Simulation summary

| Crystal | Space group | System | Method | Nearest-neighbour distance d_NN of Ni (neighbour: P), charge +1 [Å] | Nearest-neighbour distance d_NN of Ni (neighbour: P), charge 0 [Å] |
|---|---|---|---|---|---|
| zinc-blende InP | F-43m | interstitial Ni | HSE06 | 2.33 | 2.31 |